## orthorhombic MgZnSi2O6 [I222]
optB86b-vdW+U results
electron band mass: 0.49 m0

## triclinic As4S7 [P-1]
rVV10 results
remark: doubtful
electron band mass: 0.24 m0

## rhombohedral ZnAlPS [R3m]
DFT-PBEsol results
electron band mass: 0.20 m0

## cubic BaSrAuAs [F-43m]
DFT-PBEsol results
electron band mass: 0.12 m0

## tetragonal LiCa2AsO [P4/mmm]
DFT-r2SCAN results
electron band mass: 0.24 m0

## cubic MgHfIrTl [F-43m]
DFT-HSE06 results
electron band mass: 0.87 m0

## rhombohedral Mg4ZnS4Se [R3m]
DFT (LDA) results
electron band mass: 0.20 m0

## monoclinic NaGaGeSe2S2 [C2]
DFT (LDA) results
electron band mass: 0.34 m0

## GeSiS2Se2 [C2]
DFT (LDA) results
electron band mass: 0.48 m0

## LuSbO4 [Cmmm]
mBJ results
electron band mass: 0.37 m0

## monoclinic LaGaSeS [Pm]
r2SCAN+D3(BJ) results
electron band mass: 0.48 m0

## Li3InAl2Te6 [I-4]
DFT-r2SCAN results
electron band mass: 0.65 m0

## tetragonal Ca2CuInS4 [I-42m]
DFT-PBEsol results
electron band mass: 0.23 m0

## tetragonal ZnSiSb2 [I-42d]
DFT-HSE06 results
electron band mass: 0.16 m0

## triclinic LiAgHgSiSe3Te [P1]
DFT-HSE06 results
electron band mass: 0.17 m0

## tetragonal MgCd4S5 [I-4m2]
DFT (LDA) results
electron band mass: 0.13 m0